Simulation summary

r²SCAN run on AlCu7 (Fm-3m), zinc substituting for aluminum (Zn_{Al}), 1/4 substitution finished: electronic density of states near the Fermi level (within about 0.4 eV) = 0.278 states/eV per atom
HSE run on (110)-oriented Sc2SbTe surface (P4/mmm), t_film = 8.7 Å finished: electron work function = 3.36 eV
mBEEF run on NbRhAs2 (Pnma), (100) surface, 8.5 Å film finished: electron work function = 4.77 eV
PET-OMat-S (machine-learned potential) run on Sr2CaBN3 (P4/mmm) finished: minimum optical phonon frequency ω_min at the Γ point (imaginary modes negative) = 35.24 cm⁻¹
GGA-PBEsol run on Li2InGaSe4 (I-4), neutral In vacancy, 40-atom cell finished: theoretical gap between the highest occupied and lowest unoccupied levels = 0.000 eV
r2SCAN+rVV10 run on (110)-oriented Al4NiRh2Ru surface (P4mm), t_film = 8.4 Å finished: electron work function = 4.90 eV
MACE-MPA-0 (machine-learned potential) run on InAl3Mo2Sc (Fmm2) finished: E_form = -0.23 eV/atom
DFT-LDA run on Bi2S2Se (Immm) (remark: doubtful: it includes the strain energy of another functional's geometry) finished: E_form = -0.27 eV/atom